DFT results

We ran HSE on a native Zr interstitial in tetragonal ordered Hf0.25Zr0.75O2 (space group I-42m, No. 121) (remark: further charges may be stable) and found that its (4+/2+) transition level above the valence band is 3.65 eV, its (4+/2+) transition level below the conduction band is 2.18 eV, its (2+/+) double donor level above the valence band is 4.22 eV, its (2+/+) double donor level below the conduction band is 1.62 eV, its (+/0) donor level above the valence band is 4.37 eV and its (+/0) donor level below the conduction band is 1.47 eV.
When Se incorporated on the As sublattice in α-arsenic telluride (space group C2/m, No. 12) (site 4i at 0.12 0 0.44) is calculated with r2SCAN+rVV10 with HSE06 band edges (remark: further charges may be stable), the (+/-) transition level above the valence band is 0.46 eV and the (+/-) transition level below the conduction band is 0.30 eV.
We ran r2SCAN+rVV10 with HSE06 band edges on Mg incorporated on the Sc sublattice in rhombohedral ScSbSe3 (space group R3m, No. 160) and found that its (0/-) acceptor level above the valence band is 0.01 eV and its (0/-) acceptor level below the conduction band is 1.23 eV.
We ran HSE on F on S's site in CdZn4Te4S (space group Imm2) and found that its (+/-) transition level above the valence band is 1.32 eV and its (+/-) transition level below the conduction band is 0.70 eV.
We ran HSE on Al incorporated on the Ti sublattice in normal spinel magnesium orthotitanate (remark: further charges may be stable) and found that its (0/-) acceptor level above the valence band is 1.16 eV and its (0/-) acceptor level below the conduction band is 5.14 eV.
We ran HSE on Si incorporated on the Ga sublattice in orthorhombic InGa2N3 (space group Cmc21, No. 36) (remark: further charges may be stable) and found that its (+/0) donor level above the valence band is 2.15 eV and its (+/0) donor level below the conduction band is 0.02 eV.
We ran HSE on Li incorporated on the Sr sublattice in rhombohedral SrLaSbTe (space group R3m, No. 160) and found that its (0/-) acceptor level above the valence band is 0.03 eV and its (0/-) acceptor level below the conduction band is 0.89 eV.
When an O monovacancy in rhombohedral Y3IrO6 (space group R-3, No. 148) (site 18f at 0.04 0.21 0.4) is calculated with r2SCAN with HSE06 band edges (remark: further charges may be stable), the (+/0) donor level above the valence band is 0.90 eV and the (+/0) donor level below the conduction band is 2.95 eV.